First-principles data

| Crystal | Space group | System | Method | Result |
|---|---|---|---|---|
| orthorhombic CdMgSe₂ | Pmn2₁ | - | LDA | frequency of the lowest Γ-point optical mode (negative values denote imaginary frequencies) 43.79 cm-1 |
| chalcopyrite zinc germanium arsenide | - | biaxial ε_∥ = +2.4%, (110) plane | r²SCAN | frequency of the lowest Γ-point optical mode (negative values denote imaginary frequencies) 76.92 cm-1 |
| Gd2N | R-3m | - | PBEsol | frequency of the lowest Γ-point optical mode (negative values denote imaginary frequencies) 99.48 cm-1 |
| trigonal Al₂In₄AsSb₅ | P3m1 | - | PBEsol | frequency of the lowest Γ-point optical mode (negative values denote imaginary frequencies) 24.01 cm-1 |
| trigonal CaBa₂Se₃ | P3̄m1 | - | PBEsol | frequency of the lowest Γ-point optical mode (negative values denote imaginary frequencies) 63.67 cm-1; one-third of the trace of the high-frequency dielectric tensor 5.739; n_avg (long-wavelength limit, mean over directions) 2.396; linear birefringence (e-ray index minus o-ray index) 0.020 |
| Li2BaSiO4 | I-42m | - | rigid-ion Morse (force field) | frequency of the lowest Γ-point optical mode (negative values denote imaginary frequencies) 139.0 cm-1 |
| cubic GaRh₂Mn | Fm3̄m | +1.5% [001] uniaxial strain | HSE06 | frequency of the lowest Γ-point optical mode (negative values denote imaginary frequencies) 182.6 cm-1 |
| tetragonal AlZn₂Ti₃ | P4/mmm | - | PBEsol | frequency of the lowest Γ-point optical mode (negative values denote imaginary frequencies) 113.0 cm-1 |